compound  space group  functional  result
Sr<sub>2</sub>HoReO<sub>6</sub>  Fm-3m, cubic  DFT-r2SCAN  mean combined spin moment of each Re atom and the polarization it induces 1.97 Bohr magnetons
Rb3IrF7  Cm  DFT-r2SCAN  mean combined spin moment of each Ir atom and the polarization it induces 1 Bohr magnetons
K<sub>2</sub>CoV<sub>2</sub>O<sub>7</sub>  P-42<sub>1</sub>m, tetragonal  r2SCAN+U  mean combined spin moment of each Co atom and the polarization it induces 3 Bohr magnetons
V<sub>4</sub>Cr<sub>3</sub>Ir  P4/mmm, tetragonal  DFT-r2SCAN  mean combined spin moment of each V atom and the polarization it induces 0.99 Bohr magnetons